[HSE06] Al₂AsBP₂ (I-4m2), substitutional Sb on the P site (SbP), 1 out of 18: calculated maximum gap around the Fermi energy = 1.274 eV, calculated gap between the highest occupied and lowest unoccupied levels = 1.274 eV
[HSE06] AgPd₈Te₂ (C2/m), (100) facet, film thickness 13.8 Å (remark: doubtful: it includes the strain energy of another functional's geometry): surface energy γ = 0.60 J m⁻²